Computed values

| compound | case | method | remark | ¹⁷⁷Hf isotropic hyperfine parameter a_iso [MHz] | dipolar ¹⁷⁷Hf hyperfine coupling constant T (A∥ = a_iso + 2T) [MHz] |
|---|---|---|---|---|---|
| monoclinic HfO2 | Ti–vacancy defect pair (TiHf–VO), charge -2, spin 1, on the O site with 4 Hf at a mean 2.20 Å, about C1 symmetry, nucleus: Hf with 6 O at 2.03 to 2.26 Å, 3.41 Å from the atom with the most spin | DD-PBE0 on HSE06 geometries | hardly checked against measurements for such a metal; the isotropic part lacks core polarization | -5.02 | -0.21 |